Calculated properties

| compound | space group | case | method | result |
|---|---|---|---|---|
| orthorhombic Na₃AgO₂ | Ibam | - | DFT-HSE06 | net magnetization 0.00 μB/atom |
| hexagonal DyCuGe | P6₃mc | - | DFT-r2SCAN | cell volume per atom 18.7 Å^3/atom |
| W5Ge3 | I4/mcm | (100) surface | DFT-r2SCAN | surface energy per unit area 1.49 J/m^2 |
| tetragonal Cu₂MgIn₂S₅ | I-42d | - | r2SCAN+rVV10 | bulk modulus B 73 GPa |
| monoclinic Mg₄Ag₂Ga₅ | P2/m | - | DFT-r2SCAN | cell volume per atom 18.2 Å^3/atom |
| orthorhombic Sn(SCN)F | Pnma | Znᵢ center | r2SCAN+rVV10, against HSE06's band edges | donor ionization energy ΔE_D from the conduction band edge 1.73 eV; depth of the defect's deepest level from the nearer band edge 1.73 eV |
| trigonal Hg₄SeS₃ | P3₁21 | - | DFT-r2SCAN | clamped-ion permittivity ε_∞ computed with the r2SCAN functional 7.13 |
| CuSn2As3 | Cc | (010) surface | RPBE | RPBE adsorption energy of CO -0.37 eV; RPBE adsorption energy of COOH -0.31 eV; E_ads(CO) − E_ads(COOH) (RPBE) -0.06 eV |
| rhombohedral Ti₁₅SnS₃₂ | R-3m | - | r2SCANh | calculated electronic band gap 0.44 eV |
| La2Sn2O7 | Fd-3m | - | HSE06 with spin-orbit coupling where it matters, over all directions | CBM effective mass 0.36 m₀ |
| monoclinic Ge₃Se₄ | C2/m | - | r2SCAN+rVV10 | cell volume per atom 22.6 Å^3/atom |
| orthorhombic Y₂AlGe | Amm2 | - | DFT-r2SCAN | cell volume per atom 23.8 Å^3/atom |